Simulation summary

We ran GGA-PBEsol on O interstitial migration in hcp ruthenium in P6₃/mmc (path: the lowest for long-range travel along one line) (remark: this method missed its lab check) and found that its migration volume (positive if pressure raises the barrier) is 0.2 Å3, its rate of change of the diffusion barrier with equibiaxial tensile strain in the (001) plane is -309 meV/% and its slope of the hopping barrier versus tensile strain for uniaxial loading along [100] is -114 meV/%. When the gas-phase dissociative electron attachment e⁻ + InMe(acac) → In(acac)⁻ + CH3 (acac: acetylacetonato) is calculated with ωB97M-V//ωB97X-D3(BJ) (remark: not checked against measurements), the thermodynamic threshold energy at 0 K is 0.76 eV. We ran ωB97M(2)//PBE0-D3(BJ) on the gas-phase reaction Al(CH3CH(CH2)CH3)2(iPr-amd) → Al(CH3CH(CH2)CH3)(iPr-amd)(CH3) + CH3CHCH2 (iPr-amd: N,N'-diisopropylacetamidinate) (remark: the same calculation in ωB97M-V missed its lab check on main-group barriers) and found that its enthalpy of activation at 298 K for a single step is 240.2 kJ/mol. We ran HSE06-D3(BJ)//r2SCAN+rVV10 on the reaction MoCl5 → MoCl4* + Cl* at a full inhibitor layer of hexanethiol (bound by HexSH + OH* → C6H13S* + H2O; 4.5 per nm²) on a-Al₂O₃ (7.2 OH/nm²) (supercell area of 1.11 nm²) (remark: not checked against measurements; a higher saddle may lie on the way; a surface atom is drawn up, over an unknown barrier; an unconfirmed saddle; one patch of a glass that a learned potential made; the slab has a lower form) and found that its transition-state energy relative to the separated reactants is 0.98 eV and its inhibitor-induced shift in transition-state energy (inhibited minus uninhibited surface, each at its best site) is 2.94 eV. When the aqueous conversion of [Ca(H3SiO4)(H2O)6]⁺ (pentagonal bipyramidal, singlet, ligand bound by 1 O, protonated at O ×3) to [Ca(H3SiO4)(H2O)5]⁺ (octahedral, singlet, ligand bound by 1 O, protonated at O ×3) (balanced by liquid water; ligand, in any protonation state: silicate) is calculated with PBE0-D3(BJ)/SMD//B3LYP-D4 with no outer waters (remark: not checked against measurements), the ΔG° at 25 °C is -1.7 kJ/mol. When an In atom (with a share of the trapped electrons; neighbours O at 2.12, 2.14 and 2.17 Å; nearest metal Zn at 2.62 Å; 2.55 Å from the defect) at interstitial H (charge -1; as a hydroxyl; nearest metals In at 2.6 Å, Zn at 2.6 Å, Ga at 2.7 Å, Ga at 2.8 Å and In at 3.0 Å) in amorphous InGaZnO₄ is calculated with HSE06 on r2SCAN geometries (remark: such values missed their lab check, which had only other elements; a learned potential made the glass; metals trap two of the electrons, and in HSE06 such forms are almost never as stable as charge +1; includes a lasting rearrangement of the glass), the QCC C_Q for In-115 is -389 MHz and the electric-field-gradient (EFG) asymmetry η is 0.43. We ran r2SCAN meta-GGA on an O atom (bonded to 2 In and 2 Zn; 3.17 Å from the defect) at interstitial H (charge -1; as a hydroxyl; nearest metals Zn at 2.6 Å, In at 2.7 Å, In at 2.8 Å, Zn at 2.9 Å and Zn at 2.9 Å) in amorphous In-Zn-O with In:Zn = 1:3 (remark: such values missed their lab check; a learned potential made the glass; it may ionize in a larger cell; metals trap two of the electrons, and in HSE06 such forms are almost never as stable as charge +1) and found that its oxygen-17 quadrupolar coupling C_Q is -2.06 MHz and its electric-field-gradient (EFG) asymmetry η is 0.80. We ran r2SCAN + a Boltzmann size-effect model on BaAg₅ in P6/mmm (monocrystalline with (101̄1) top facet, current flow along [1̄21̄0], zero surface specularity) (remark: not checked against measurements; its bulk resistivity comes from a calculation that missed its lab check) and found that its thin-film resistivity at 295 K and 5 nm thickness is 62.4 micro-ohm cm, its thin-film resistivity at 295 K and 10 nm thickness is 50.3 micro-ohm cm and its thin-film resistivity at 295 K and 20 nm thickness is 43.8 micro-ohm cm. We ran r2SCAN meta-GGA on an interstitial Cs impurity in hydrogenated silicon nitride dielectric (amorphous SiN:H, [H] = 20 at.%) (charge state +1, averaged over cells) (remark: the glass is a bond-switching model; the guest binds to a flaw of the glass in some cells) and found that its Bader charge of Cs at the start of migration is 0.85 e, its N↑ − N↓ in the initial state of migration is 0 Bohr magnetons, its distance from Cs to its nearest atom at the start of migration is 2.66 angstrom and its initial-state strain energy of the glass matrix for migration is 0.55 eV. We ran r2SCAN+rVV10 on the etch step (*Si)2SiCl2 + HCl(g) → (*Si)SiCl3 + *SiH (HCl breaking the Si-Si back bond; once the site has reacted with 1 HCl) on dimer-reconstructed Si(100)-(2×1) surface with each dimer atom capped by one Cl (cell area 1.18 nm²) (remark: includes the strain of a crowded layer) and found that its zero-point correction to the activation barrier from the adsorbed state is -0.04 eV, its ZPE correction to the transition-state energy (vs. separated reactants) is -0.02 eV, its ΔZPE of adsorption before reaction is 0.02 eV and its change in zero-point energy from the separated reactants to the product is 0.08 eV. When the reaction H2O* + O* → 2 OH* on Si-terminated tetragonal MoSi2(112) is calculated with RPBE//rev-vdW-DF2 (remark: a lower minimum lies just before the saddle; the top lies below the separated reactants or products), the ETS − EIS, with the reactants adsorbed separately as the initial state is -0.19 eV. When a surface Al atom (bonded to 3 N, and to C of the adsorbate; 0.1 Å below the adsorbate-free surface's top heavy atom) beside reacted SiMe3Cl (split into C3H9Si (on Al and N) and Cl (on Al)) on clean AlN(101̄0) surface (at a coverage of 1.08/nm²) is calculated with PBEsol ΔSCF on r2SCAN+rVV10 geometries (remark: its lab check passed, but had no case like this; other products may be lower), the Al 2p3/2 core-level shift with respect to the substrate line is 0.59 eV.